Compound, Symmetry, Functional, Mean clamped-ion dielectric constant, n∞ (orientational average)
Zn12SiGe5O24, P1, DFT-r2SCAN, 3.237, 1.799